Calculated properties

formula & symmetry & functional & V/N [Å³/atom] \\
\hline
tetragonal Al₆MgAs₄Se₄ & I4̄2m, tetragonal & r2SCAN+rVV10 & 23.8 \\
monoclinic GaMnO₃ & C2/m, monoclinic & r2SCAN meta-GGA & 11.0 \\
tetragonal Pb₂GaCu & I4/mcm, tetragonal & r2SCAN meta-GGA & 22.7 \\
orthorhombic TiIn₂O₅ & Cmcm, orthorhombic & HSE06 hybrid DFT & 13.2 \\